| compound | space group | system | functional | result | expt. |
|---|---|---|---|---|---|
| HfNiGe | No. 216 | - | GGA-PBEsol | density 10.56 g/cc; average distance from each atom to its closest neighbor 2.510 angstrom; cell length a 5.797 angstrom; average distance from the Ge site to its 4 nearest neighbors 2.510 angstrom | - |
| CdSb2 | Pna21 | - | GGA-PBE | density 5.302 g/cc; average distance from each atom to its closest neighbor 2.839 angstrom; cell length a 11.34 angstrom; b 6.288 angstrom; c-axis length 6.255 angstrom; average distance from the Sb site to its 2 nearest neighbors 2.844 angstrom | - |
| Fe2Si | No. 194 | - | GGA-PBEsol | density 7.051 g/cc; average distance from each atom to its closest neighbor 2.332 angstrom; cell length a 3.969 angstrom; c-axis length 4.827 angstrom; average distance from the Si site to its 11 nearest neighbors 2.476 angstrom | Fe2Si (phase not stated): density = 7 g/cm³ |
| ZrMo3N4 | No. 187 | P3m1 ordered phase, 6% dissimilar pairs | r²SCAN | density 8.590 g/cc; average distance from each atom to its closest neighbor 2.191 angstrom; cell length a 2.913 angstrom; c-axis length 22.90 angstrom | - |
| SnSSe | No. 186 | - | PBE+D3(BJ) | density 5.557 g/cc; average distance from each atom to its closest neighbor 2.710 angstrom; cell length a 3.719 angstrom; c-axis length 11.46 angstrom; average distance from the Sn site to its 6 nearest neighbors 2.723 angstrom | - |
| TlGaSe2 | I222 | - | GGA-PBE | density 6.540 g/cc; average distance from each atom to its closest neighbor 2.717 angstrom; cell length a 6.780 angstrom; b 7.912 angstrom; c-axis length 8.180 angstrom; average Tl-site bond length (first coordination sphere) 3.223 angstrom | TlGaSe2 (C2/c): density = 6.4 g/cm³ |
| CuGaHfTiO6 | No. 146 | - | GGA-PBE | density 6.854 g/cc; average distance from each atom to its closest neighbor 1.955 angstrom; cell length a 5.233 angstrom; c-axis length 13.96 angstrom; average distance from the Ga site to its 6 nearest neighbors 2.051 angstrom | - |
| chalcopyrite LiInTe2 | I-42d | - | r²SCAN | density 4.696 g/cc; average distance from each atom to its closest neighbor 2.777 angstrom; cell length a 6.489 angstrom; c-axis length 12.66 angstrom; average distance from the Te site to its 4 nearest neighbors 2.787 angstrom | density = 4.87 g/cm³ (tetragonal), a = 6.398, c = 12.46 Å (chalcopyrite) |
| Ga5AlAs6 | No. 21 | - | GGA-PBE | density 4.815 g/cc; average distance from each atom to its closest neighbor 2.485 angstrom; cell length a 5.745 angstrom; b 17.24 angstrom; c-axis length 5.746 angstrom; average distance from the As site to its 4 nearest neighbors 2.488 angstrom | - |
| LaSnScTiO6 | No. 216 | - | GGA-PBE | density 5.732 g/cc; average distance from each atom to its closest neighbor 2.139 angstrom; cell length a 8.027 angstrom; average distance from the Sc site to its 6 nearest neighbors 2.064 angstrom | - |
| B2 ScCd | Pm-3m | - | r²SCAN | density 5.983 g/cc; average distance from each atom to its closest neighbor 3.050 angstrom; cell length a 3.522 angstrom; average distance from the Sc site to its 8 nearest neighbors 3.050 angstrom | a = 3.513 Å (CsCl type, 298 K) |
| Mn2YNbO6 | No. 9 | - | r²SCAN | density 4.775 g/cc; average distance from each atom to its closest neighbor 1.990 angstrom; cell length a 11.92 angstrom; b 7.829 angstrom; c-axis length 6.179 angstrom; conventional unit-cell parameter β 110.8 ° | - |
| Co4GeAs | P-6m2 | - | GGA-PBE | density 9.136 g/cc; average distance from each atom to its closest neighbor 2.371 angstrom; cell length a 3.985 angstrom; c-axis length 5.066 angstrom; average distance from the As site to its 11 nearest neighbors 2.523 angstrom | - |
| ScGaO3 | R32 | - | GGA-PBEsol | density 5.093 g/cc; average distance from each atom to its closest neighbor 1.990 angstrom; cell length a 5.141 angstrom; c-axis length 13.90 angstrom; average distance from the Ga site to its 6 nearest neighbors 2.023 angstrom | - |
| YZr2Ni3Al3 | No. 8 | - | GGA-PBE | density 5.817 g/cc; average distance from each atom to its closest neighbor 2.585 angstrom; cell length a 13.94 angstrom; b 7.144 angstrom; c-axis length 6.994 angstrom; conventional unit-cell parameter β 120.0 ° | - |
| In | Fm-3m | - | GGA-PBEsol | density 7.501 g/cc; average distance from each atom to its closest neighbor 3.300 angstrom; cell length a 4.667 angstrom; average distance from the In site to its 12 nearest neighbors 3.300 angstrom | In (phase not stated): density = 7.28 g/cm³ (4.2 K) |